Computed values

[r2SCAN+rVV10] H2O on an otherwise clean Ta(110) surface, coverage 0.81 × 10¹⁴ cm⁻², molecular state (remark: at best metastable, as a reacted form is lower in r2SCAN+rVV10): adsorption-induced deformation energy of the surface = 0.09 eV, E(adsorbate in adsorbed geometry) − E(relaxed free adsorbate) = 0.05 eV, interaction energy of the deformed adsorbate and surface = -1.02 eV, nonlocal correlation contribution to the adsorption energy (dispersion) = -0.16 eV, change in zero-point energy upon adsorption = 0.07 eV, maximum harmonic frequency of the adsorbate = 3660 1/cm
[r2SCAN+rVV10] CH4 on amorphous SiO2 carrying OSiMe3 and OH at 2.1 and 2.1 per nm², respectively, coverage 0.69 × 10¹⁴ cm⁻², molecular state (remark: one small patch, and a learned potential made the glass; the surface is metastable, as it has a lower form): adsorption-induced deformation energy of the surface = 0.02 eV, E(adsorbate in adsorbed geometry) − E(relaxed free adsorbate) = 0.00 eV, interaction energy of the deformed adsorbate and surface = -0.21 eV, nonlocal correlation contribution to the adsorption energy (dispersion) = -0.13 eV, change in zero-point energy upon adsorption = 0.04 eV, maximum harmonic frequency of the adsorbate = 3147 1/cm
[r2SCAN+rVV10] HBr(ads) on TiN(111) with NH termination, one NH on every next nitrogen lattice site, coverage 1.08 × 10¹⁴ cm⁻², molecular state (remark: an idealized termination; at best metastable, as a reacted form is lower in r2SCAN+rVV10): adsorption-induced deformation energy of the surface = 0.06 eV, E(adsorbate in adsorbed geometry) − E(relaxed free adsorbate) = 0.01 eV, interaction energy of the deformed adsorbate and surface = -0.44 eV, nonlocal correlation contribution to the adsorption energy (dispersion) = -0.15 eV, change in zero-point energy upon adsorption = 0.03 eV, maximum harmonic frequency of the adsorbate = 2319 1/cm
[r2SCAN+rVV10] CO adsorbed on the clean La2O3(0001) surface of the hexagonal phase, coverage 0.83 × 10¹⁴ cm⁻², molecular state: adsorption-induced deformation energy of the surface = 0.01 eV, E(adsorbate in adsorbed geometry) − E(relaxed free adsorbate) = 0.00 eV, interaction energy of the deformed adsorbate and surface = -0.32 eV, nonlocal correlation contribution to the adsorption energy (dispersion) = -0.10 eV, change in zero-point energy upon adsorption = 0.03 eV, maximum harmonic frequency of the adsorbate = 2186 1/cm
[r2SCAN+rVV10] CF4 on Si(111) terminated by one H atom per surface Si atom, coverage 0.87 × 10¹⁴ cm⁻², molecular state: adsorption-induced deformation energy of the surface = 0.00 eV, E(adsorbate in adsorbed geometry) − E(relaxed free adsorbate) = 0.00 eV, interaction energy of the deformed adsorbate and surface = -0.13 eV, nonlocal correlation contribution to the adsorption energy (dispersion) = -0.11 eV, change in zero-point energy upon adsorption = 0.01 eV, maximum harmonic frequency of the adsorbate = 1239 1/cm
[r2SCAN+rVV10] AsH3 on clean NiAl(110), coverage 1.08 × 10¹⁴ cm⁻², molecular state (remark: at best metastable, as a reacted form is lower in r2SCAN+rVV10): adsorption-induced deformation energy of the surface = 0.20 eV, E(adsorbate in adsorbed geometry) − E(relaxed free adsorbate) = 0.05 eV, interaction energy of the deformed adsorbate and surface = -1.00 eV, nonlocal correlation contribution to the adsorption energy (dispersion) = -0.21 eV, change in zero-point energy upon adsorption = 0.06 eV, maximum harmonic frequency of the adsorbate = 2182 1/cm
[r2SCAN+rVV10] NH3 on the clean bixbyite Y2O3(111) surface, coverage 0.52 × 10¹⁴ cm⁻², molecular state: adsorption-induced deformation energy of the surface = 0.06 eV, E(adsorbate in adsorbed geometry) − E(relaxed free adsorbate) = 0.01 eV, interaction energy of the deformed adsorbate and surface = -1.06 eV, nonlocal correlation contribution to the adsorption energy (dispersion) = -0.11 eV, change in zero-point energy upon adsorption = 0.08 eV, maximum harmonic frequency of the adsorbate = 3585 1/cm
[r2SCAN+rVV10] dicobalt hexacarbonyl tert-butylacetylene adsorbed on 4H-SiC(0001), with one OH on each top Si atom, coverage 0.56 × 10¹⁴ cm⁻², molecular state (remark: an idealized termination): adsorption-induced deformation energy of the surface = 0.05 eV, E(adsorbate in adsorbed geometry) − E(relaxed free adsorbate) = 0.01 eV, interaction energy of the deformed adsorbate and surface = -0.91 eV, nonlocal correlation contribution to the adsorption energy (dispersion) = -0.64 eV
[r2SCAN+rVV10] H2O adsorbed on fluorinated monoclinic HfO2(001), with 7.6 bridging F per nm², coverage 0.95 per nm², intact (remark: one of several forms of this termination; the surface is metastable, as it has a lower form): adsorption-induced deformation energy of the surface = 0.27 eV, E(adsorbate in adsorbed geometry) − E(relaxed free adsorbate) = 0.04 eV, interaction energy of the deformed adsorbate and surface = -1.67 eV, nonlocal correlation contribution to the adsorption energy (dispersion) = -0.15 eV, change in zero-point energy upon adsorption = 0.12 eV, maximum harmonic frequency of the adsorbate = 3812 1/cm
[r2SCAN+rVV10] AlMeCl2 adsorbed on fluorinated α-Al2O3(0001), with 15.3 bridging F per nm², coverage 0.73 × 10¹⁴ cm⁻², molecular state: adsorption-induced deformation energy of the surface = 0.03 eV, E(adsorbate in adsorbed geometry) − E(relaxed free adsorbate) = 0.02 eV, interaction energy of the deformed adsorbate and surface = -0.47 eV, nonlocal correlation contribution to the adsorption energy (dispersion) = -0.28 eV
[r2SCAN+rVV10] AlCl3/α-MoO3(010) adsorption system, bare surface, coverage 0.77 × 10¹⁴ cm⁻², molecular state: adsorption-induced deformation energy of the surface = 0.19 eV, E(adsorbate in adsorbed geometry) − E(relaxed free adsorbate) = 0.27 eV, interaction energy of the deformed adsorbate and surface = -1.56 eV, nonlocal correlation contribution to the adsorption energy (dispersion) = -0.33 eV, change in zero-point energy upon adsorption = 0.03 eV, maximum harmonic frequency of the adsorbate = 581 1/cm
[r2SCAN+rVV10] MgCp2 adsorbed on bare θ-TaN(0001), ending in Ta, coverage 1.12 × 10¹⁴ cm⁻², molecular state (remark: partly dissociated, with a bond stretched by over 18%; the surface is metastable, as it has a lower form; at best metastable, as a reacted form is lower in r2SCAN+rVV10): adsorption-induced deformation energy of the surface = 0.38 eV, E(adsorbate in adsorbed geometry) − E(relaxed free adsorbate) = 5.83 eV, interaction energy of the deformed adsorbate and surface = -9.88 eV, nonlocal correlation contribution to the adsorption energy (dispersion) = -1.04 eV
[r2SCAN+rVV10] MoOCl4 on the hydroxylated (001) facet of anatase-phase TiO2 carrying 4.7 terminal OH groups per nm², coverage 0.78 × 10¹⁴ cm⁻², molecular state (remark: the real surface's reconstruction is left out): adsorption-induced deformation energy of the surface = 0.21 eV, E(adsorbate in adsorbed geometry) − E(relaxed free adsorbate) = 0.25 eV, interaction energy of the deformed adsorbate and surface = -1.60 eV, nonlocal correlation contribution to the adsorption energy (dispersion) = -0.43 eV, change in zero-point energy upon adsorption = 0.02 eV, maximum harmonic frequency of the adsorbate = 1042 1/cm
[r2SCAN+rVV10] atomic H adsorbed on Ru(0001), with a full layer of H in fcc hollows, coverage 0.99 per nm²: adsorption-induced deformation energy of the surface = 0.14 eV, interaction energy of the deformed adsorbate and surface = -2.24 eV, nonlocal correlation contribution to the adsorption energy (dispersion) = -0.04 eV, change in zero-point energy upon adsorption = 0.19 eV, maximum harmonic frequency of the adsorbate = 2006 1/cm
[r2SCAN+rVV10] RuO4 adsorbed on the chlorine-terminated Si0.5Ge0.5(100) surface with a (2×1) dimer reconstruction and a single Cl on each dimer atom, coverage 0.82 × 10¹⁴ cm⁻², molecular state (remark: one random arrangement of the alloy; at best metastable, as a reacted form is lower in r2SCAN+rVV10; a bond of the surface opens): adsorption-induced deformation energy of the surface = 2.71 eV, E(adsorbate in adsorbed geometry) − E(relaxed free adsorbate) = 3.36 eV, interaction energy of the deformed adsorbate and surface = -8.10 eV, nonlocal correlation contribution to the adsorption energy (dispersion) = -0.37 eV, change in zero-point energy upon adsorption = 0.03 eV, maximum harmonic frequency of the adsorbate = 996 1/cm
[r2SCAN+rVV10] [Al(NMe2)3]2 adsorbed on bare Cu(111), coverage 0.67 × 10¹⁴ cm⁻², molecular state: adsorption-induced deformation energy of the surface = 0.30 eV, E(adsorbate in adsorbed geometry) − E(relaxed free adsorbate) = 1.02 eV, interaction energy of the deformed adsorbate and surface = -2.66 eV, nonlocal correlation contribution to the adsorption energy (dispersion) = -1.13 eV
[r2SCAN+rVV10] WF6 adsorbed on a free monolayer of MoS2, with one top S in 16 missing, coverage 0.72 per nm², intact: adsorption-induced deformation energy of the surface = 0.00 eV, E(adsorbate in adsorbed geometry) − E(relaxed free adsorbate) = 0.00 eV, interaction energy of the deformed adsorbate and surface = -0.33 eV, nonlocal correlation contribution to the adsorption energy (dispersion) = -0.26 eV
[r2SCAN+rVV10] SiHCl3 adsorbed on AlN(0001), with NH2 on three in four of the top Al atoms and NH3 on the rest, coverage 1.00 per nm², intact (remark: the slab has an unscreened polarization field): adsorption-induced deformation energy of the surface = 0.00 eV, E(adsorbate in adsorbed geometry) − E(relaxed free adsorbate) = 0.00 eV, interaction energy of the deformed adsorbate and surface = -0.39 eV, nonlocal correlation contribution to the adsorption energy (dispersion) = -0.27 eV, change in zero-point energy upon adsorption = 0.01 eV, maximum harmonic frequency of the adsorbate = 2300 1/cm
[r2SCAN+rVV10] NH2 adsorbed on bare Mo(110), coverage 0.89 per nm², intact: adsorption-induced deformation energy of the surface = 0.14 eV, E(adsorbate in adsorbed geometry) − E(relaxed free adsorbate) = 0.02 eV, interaction energy of the deformed adsorbate and surface = -3.95 eV, nonlocal correlation contribution to the adsorption energy (dispersion) = -0.16 eV, change in zero-point energy upon adsorption = 0.19 eV, maximum harmonic frequency of the adsorbate = 3507 1/cm
[r2SCAN+rVV10] iPrOH adsorbed on bare Ge(100), with buckled dimers (p(2×2)), coverage 0.78 per nm², intact: adsorption-induced deformation energy of the surface = 0.09 eV, E(adsorbate in adsorbed geometry) − E(relaxed free adsorbate) = 0.07 eV, interaction energy of the deformed adsorbate and surface = -1.22 eV, nonlocal correlation contribution to the adsorption energy (dispersion) = -0.31 eV
[r2SCAN+rVV10] tricarbonyl(1,3-cyclohexadiene)ruthenium adsorbed on β-Si3N4(0001) with 6.0 F and 6.0 NH per nm², coverage 0.67 per nm², intact: adsorption-induced deformation energy of the surface = 0.01 eV, E(adsorbate in adsorbed geometry) − E(relaxed free adsorbate) = 0.02 eV, interaction energy of the deformed adsorbate and surface = -0.70 eV, nonlocal correlation contribution to the adsorption energy (dispersion) = -0.46 eV
[r2SCAN+rVV10] atomic O adsorbed on hydroxylated wurtzite ZnO(10-10), with 3.0 terminal OH, 3.0 bridging OH and 3.0 H2O per nm², coverage 0.75 per nm² (remark: at best metastable, as a reacted form is lower in r2SCAN+rVV10; a bond of the surface opens): adsorption-induced deformation energy of the surface = 3.19 eV, interaction energy of the deformed adsorbate and surface = -4.99 eV, nonlocal correlation contribution to the adsorption energy (dispersion) = -0.09 eV, change in zero-point energy upon adsorption = 0.09 eV, maximum harmonic frequency of the adsorbate = 927 1/cm
[r2SCAN+rVV10] WCl6 on an otherwise clean Rh(111) surface, coverage 1.01 × 10¹⁴ cm⁻², molecular state (remark: at best metastable, as a reacted form is lower in r2SCAN+rVV10): adsorption-induced deformation energy of the surface = 0.35 eV, E(adsorbate in adsorbed geometry) − E(relaxed free adsorbate) = 2.50 eV, interaction energy of the deformed adsorbate and surface = -6.33 eV, nonlocal correlation contribution to the adsorption energy (dispersion) = -0.98 eV
[r2SCAN+rVV10] GeH4 adsorbed on bare amorphous InGaZnO4, coverage 0.86 per nm², intact (remark: one small patch, and a learned potential made the glass): adsorption-induced deformation energy of the surface = 0.08 eV, E(adsorbate in adsorbed geometry) − E(relaxed free adsorbate) = 0.08 eV, interaction energy of the deformed adsorbate and surface = -0.80 eV, nonlocal correlation contribution to the adsorption energy (dispersion) = -0.18 eV, change in zero-point energy upon adsorption = 0.04 eV, maximum harmonic frequency of the adsorbate = 2246 1/cm